Simulation summary

[r2SCAN+rVV10] C38H18O12S2 in P-1, triclinic: S 3p PDOS per atom integrated over occupied states = 1.8, centre of gravity of the occupied S 3p states with respect to the top of the valence band = -6.06 eV
[r2SCAN meta-GGA] BaAu10Sn in Pmmm, orthorhombic: Ba 5p PDOS per atom integrated over occupied states = 6.0, barycentre of the filled part of the Ba 5p band referenced to the Fermi energy = -13.74 eV, Au 5d PDOS per atom integrated over occupied states = 9.8, barycentre of the filled part of the Au 5d band referenced to the Fermi energy = -4.40 eV, Sn 5s PDOS per atom integrated over occupied states = 1.9, barycentre of the filled part of the Sn 5s band referenced to the Fermi energy = -6.64 eV
[r2SCAN+rVV10] BaAgTeSe3 in P21/m: Ag 4d PDOS per atom integrated over occupied states = 9.9, barycentre of the filled part of the Ag 4d band referenced to the Fermi energy = -3.99 eV, Ba 5p PDOS per atom integrated over occupied states = 6.0, barycentre of the filled part of the Ba 5p band referenced to the Fermi energy = -13.38 eV, Te 5s PDOS per atom integrated over occupied states = 1.9, barycentre of the filled part of the Te 5s band referenced to the Fermi energy = -11.87 eV
[r2SCAN meta-GGA] Ti3Ni2Pd2Sb4 in Pm: Sb 5s PDOS per atom integrated over occupied states = 1.6, barycentre of the filled part of the Sb 5s band referenced to the Fermi energy = -10.36 eV, Sb 5p PDOS per atom integrated over occupied states = 3.7, barycentre of the filled part of the Sb 5p band referenced to the Fermi energy = -3.85 eV
[r2SCAN meta-GGA] LaY2Al3 in P4/mmm, tetragonal: Al 3p PDOS per atom integrated over occupied states = 2.1, barycentre of the filled part of the Al 3p band referenced to the Fermi energy = -2.03 eV
[r2SCAN meta-GGA] Sr2PdPt4Ge3 in P-4m2, tetragonal: Ge 4p PDOS per atom integrated over occupied states = 3.0, barycentre of the filled part of the Ge 4p band referenced to the Fermi energy = -3.82 eV
[r2SCAN meta-GGA] Na3MoN3 in Cc, monoclinic: Mo 4d PDOS per atom integrated over occupied states = 3.9, centre of gravity of the occupied Mo 4d states with respect to the top of the valence band = -3.43 eV, N 2p PDOS per atom integrated over occupied states = 4.2, centre of gravity of the occupied N 2p states with respect to the top of the valence band = -1.88 eV
[r2SCAN meta-GGA] Ti2NiAs2 in P6_3/mmc, hexagonal: Ti 3d PDOS per atom integrated over occupied states = 3.0, barycentre of the filled part of the Ti 3d band referenced to the Fermi energy = -2.47 eV, Ni 3d PDOS per atom integrated over occupied states = 8.9, barycentre of the filled part of the Ni 3d band referenced to the Fermi energy = -2.62 eV, As 4s PDOS per atom integrated over occupied states = 1.6, barycentre of the filled part of the As 4s band referenced to the Fermi energy = -12.39 eV
[r2SCAN meta-GGA] Rb2UO2Cl4·2H2O in P-1: O 2p PDOS per atom integrated over occupied states = 4.7, centre of gravity of the occupied O 2p states with respect to the top of the valence band = -2.58 eV, H 1s PDOS per atom integrated over occupied states = 0.4, centre of gravity of the occupied H 1s states with respect to the top of the valence band = -5.92 eV, Cl 3p PDOS per atom integrated over occupied states = 5.5, centre of gravity of the occupied Cl 3p states with respect to the top of the valence band = -0.86 eV
[r2SCAN meta-GGA] Rb2PbU3O12 in R-3m: U 6d PDOS per atom integrated over occupied states = 1.7, centre of gravity of the occupied U 6d states with respect to the top of the valence band = -3.04 eV, U 5f PDOS per atom integrated over occupied states = 2.4, centre of gravity of the occupied U 5f states with respect to the top of the valence band = -1.80 eV, O 2p PDOS per atom integrated over occupied states = 4.6, centre of gravity of the occupied O 2p states with respect to the top of the valence band = -1.97 eV
[r2SCAN meta-GGA] LaRuGe3 in I4mm, tetragonal: La 5d PDOS per atom integrated over occupied states = 2.1, barycentre of the filled part of the La 5d band referenced to the Fermi energy = -2.80 eV, La 4f PDOS per atom integrated over occupied states = 0.2, barycentre of the filled part of the La 4f band referenced to the Fermi energy = -1.67 eV, Ru 4d PDOS per atom integrated over occupied states = 7.5, barycentre of the filled part of the Ru 4d band referenced to the Fermi energy = -2.43 eV
[r2SCAN meta-GGA] NiAl5 in I4/mcm, tetragonal: Ni 3d PDOS per atom integrated over occupied states = 8.9, barycentre of the filled part of the Ni 3d band referenced to the Fermi energy = -2.97 eV, Al 3p PDOS per atom integrated over occupied states = 2.2, barycentre of the filled part of the Al 3p band referenced to the Fermi energy = -4.19 eV